Calculated properties

* low-density amorphous InGaZnO4 (5.24 g/cm³), O atom (bonded to 2 In, 1 Ga and 1 Zn; 3.29 Å from the defect) at an O vacancy holding one H (charge +1; as H on metal; the missing O was bonded to 1 In, 1 Ga and 1 Zn; nearest metals Zn at 1.9 Å, In at 2.2 Å, Zn at 2.7 Å, Ga at 2.9 Å and In at 3.2 Å): HSE06 on r2SCAN geometries (remark: such values missed their lab check; a learned potential made the glass) nuclear quadrupole coupling constant C_Q of ¹⁷O -2.85 MHz
* reaction Ru(acac)* + O* → Ru(CH3C(O)CHC(CH2)O)* + OH* on Ru(0001), acac: acetylacetonate: RPBE//rev-vdW-DF2 (remark: this method puts whole depositions too far uphill) reaction energy for separately adsorbed reactants and products 0.78 eV
* shorted FeCAP made of (001)-oriented Pca21 Hf0.5Zr0.5O2 and (111)-oriented, titanium-terminated TiN electrodes, 8 cation planes thick, ordered alloy, rock-salt TiN strained to fit the film, abrupt single-domain model, polarization counted from cubic fluorite, polarized from bottom to top, with one O vacancy between cation planes 1 and 2 from the bottom, on a site that is threefold in the bulk, one per 79 Å², neutral cell, planes counted from the interface that the polarization points away from: r2SCAN+rVV10 (remark: not checked against measurements; the film became distorted at an interface) defect-induced band shift in cation layer 1 with respect to the Fermi level 0.08 eV, defect-induced band shift in cation layer 2 with respect to the Fermi level 0.06 eV, defect-induced band shift in cation layer 3 with respect to the Fermi level 0.06 eV, defect-induced band shift in cation layer 4 with respect to the Fermi level 0.03 eV, defect-induced band shift in cation layer 5 with respect to the Fermi level 0.01 eV, defect-induced band shift in cation layer 6 with respect to the Fermi level 0.00 eV
* NiSi2 [Fm-3m], off-center F on Si's site: r²SCAN (remark: not checked against measurements; the real crystal may never be dilute in its defects) formation energy relative to the most stable F site in the extreme Ni-rich limit, where a native defect has zero formation energy 0.00 eV, formation energy relative to the most stable F site in the extreme Si-rich limit, where a native defect has zero formation energy 0.64 eV, ΔEf relative to the most stable F site (midpoint chemical potentials) 0.00 eV
* gas-phase reaction GaH2(CF3) → GaH(CF3) + H: a collision-limit estimate on CCSD(T)//PBE0-D3(BJ) (remark: not checked against measurements) log10 of the upper limit to the high-pressure-limit rate constant (s⁻¹) at 200 °C -21.1, log10 of the upper limit to the high-pressure-limit rate constant (s⁻¹) at 300 °C -14.5, log10 of the upper limit to the high-pressure-limit rate constant (s⁻¹) at 400 °C -9.8
* uncovered (111) face of copper, surface Cu atom (bonded to H and 9 Cu, and to Si of the adsorbate; 0.1 Å above the adsorbate-free surface's top heavy atom; one of 2 alike) beside intact adsorbed SiH2Cl2, adsorbed at an areal density of 1.14/nm²: r2SCAN ΔSCF on r2SCAN+rVV10 geometries (remark: its lab check passed, but had no case like this) Cu 2p3/2 binding energy (referenced to the Fermi level, calibrated to one measured line) 933.42 eV, Cu 2p3/2 chemical shift referenced to the substrate's own Cu 2p3/2 line 0.62 eV, Cu 2p3/2 CLS in the initial-state approximation, relative to the substrate peak 0.86 eV, final-state term of ΔEB(Cu 2p3/2) relative to the substrate peak -0.24 eV
* (101)-oriented alpha-cristobalite SiO2 with 4.9 Q3 Si-OH surface sites per nm², band of the O-H stretch of hydrogen-bonded OH bonded to Si (one mode per cell) at the reacting site after the step O-H* + RuCp2 → O-Ru(C5H5)* + CpH, in-plane cell area of 1.6 nm²: GGA-PBEsol (remark: the product may have lower forms) d_avg of the bonds involved in the stretching mode 0.996 Å
* V_N near the interface of SiO2 and Si3N4, with SiO2 on top, a-Si3N4 side, 1.8 Å from interface 1, site with 3 Si nearest neighbors: HSE (remark: one site in one model; a metastable level; the defect moves or rebonds away from this site; this method missed its lab check) (+1/0) charge transition level above the VBM of amorphous Si3N4 2.47 eV, separation between the amorphous Si3N4 conduction-band edge and the +1/0 trap level, EC − Et 1.98 eV, (+1/0) charge transition level above the VBM of amorphous SiO2 4.88 eV, separation between the amorphous SiO2 conduction-band edge and the +1/0 trap level, EC − Et 2.59 eV, (0/-1) charge transition level above the VBM of amorphous Si3N4 2.34 eV, separation between the amorphous Si3N4 conduction-band edge and the 0/-1 trap level, EC − Et 2.10 eV